Simulation summary

- AlSi2Y in P-3m1: DFT-r2SCAN lowest optical phonon at the zone centre (negative if imaginary) 97.52 cm⁻¹
- AgS2Sb in Pnma, +0.5% biaxial strain in the (010) plane: PET-OMat-S+D3(BJ) (machine-learned potential) energy relative to the unstrained cell 0.242 meV/atom, mean in-plane stress, positive in tension 0.351 GPa
- C7Ge4Sn in P3m1: GFN1-xTB (tight binding) theoretical band gap 0.00 eV
- MoS3 in Cmcm: rVV10 theoretical band gap 0.00 eV
- α-B2Mo in P6/mmm, -0.5% uniaxial strain along [1-100]: DFT-r2SCAN theoretical band gap 0.00 eV [observed: unstrained B2Mo (hexagonal, P6/mmm): band gap 0 eV (metallic, no gap)]
- La3RhS2 in I4/mmm: PET-OMat-S (machine-learned potential) shear modulus (Hill average) 30.07 GPa, Young's modulus (Hill average) 79.37 GPa, elastic constant C11 101.7 GPa, elastic constant C12 66.68 GPa, elastic constant C13 46.29 GPa, elastic constant C33 140.7 GPa
- ordered Ge1.5Si1.5C2 in Imm2: OFR2 reflectance at 589 nm 22.46 %, refractive index at 589 nm 2.749, extinction coefficient at 589 nm 0.356, refractive index at 193 nm 2.483, extinction coefficient at 193 nm 2.831
- Ga4La2LuSc in P4/mmm: revTPSS density of states within about 0.2 eV of the Fermi level 0.591 states/eV per atom
- NiPt2W3 in P4/mmm: DFT (LDA) energy of formation -0.16 eV per atom
- AlGa2LuNi4 in R-3m, +1% biaxial strain in the (10-10) plane: DFT-PBEsol volume 13.7 Å³ per atom
- O4ScTa in P2_1, +4.5% shear strain between [100] and [010]: GW (G₀W₀@PBE) theoretical band gap 4.61 eV
- CoNi7Pd3Pt in Pmm2: MS-B86bl density of states within about 0.4 eV of the Fermi level 1.062 states/eV per atom, spin polarisation near the Fermi level -67.25 %, largest spin moment on one atom 2.046 μB
- Co7Hf in P-6m2: DFT-PBEsol lowest optical phonon at the zone centre (negative if imaginary) 87.64 cm⁻¹
- GaRu3 in Pm-3m: DFT-r2SCAN density of states within about 0.2 eV of the Fermi level 1.411 states/eV per atom, mean Fermi velocity 2.871 10⁵ m/s, shear modulus (Hill average) 50.18 GPa, Young's modulus (Hill average) 141.5 GPa, elastic constant C11 298.3 GPa, elastic constant C12 243.7 GPa
- AlB2 in P6/mmm: rMS-RPBEl volume 8.7 Å³ per atom
- ordered TiGa0.5Al1.5 in R-3m: DFT-PBEsol bulk modulus 119 GPa
- Ba3FeO6Sb2 in P-3m1: DFT (LDA) (remark: doubtful: it includes the strain energy of another functional's geometry) energy of formation -2.14 eV per atom
- Bi2O7Sr2 in C2/m, on the lattice of Sr2V2O7: DFT-HSE06 mean distance to the nearest neighbour 2.016 Å, mean distance from the Bi site to its 4 nearest neighbours 1.964 Å
- Ag5ClSe2 in C2/m, +1.6% biaxial strain in the (001) plane: DFT-r2SCAN volume 21.7 Å³ per atom
- GaMn4Nb4Ni4Tl3 in P-43m: PBEsol+SOC (remark: not the ground state) density of states within about 0.4 eV of the Fermi level 1.164 states/eV per atom, largest spin moment on one atom 1.751 μB, largest orbital moment on one atom, in size 0.016 μB
- Br2F4Pb3 in P-3m1: DFT (LDA) volume 21.2 Å³ per atom
- B5GaN3P3 in Cm: DFT-HSE06 theoretical band gap 0.00 eV
- O5Ti4 in I4/m, +2% biaxial strain in the (001) plane, other dimensions held: DFT-r2SCAN density of states within about 0.2 eV of the Fermi level 0.492 states/eV per atom, mean in-plane stress, positive in tension 9.440 GPa
- AlNi3U2 in P6_3/mmc: v2-sregTM density of states within about 0.4 eV of the Fermi level 1.343 states/eV per atom, spin polarisation near the Fermi level 16.46 %, largest spin moment on one atom 1.354 μB